Computed values

When a Sb substitutional on Nb (Sb(Nb)) in a sheet of NbSn₃S₈ (1-in-4 replacement) is calculated with HSE06 (remark: doubtful: it includes the strain energy of another functional's geometry), the substitution energy is 1.95 eV.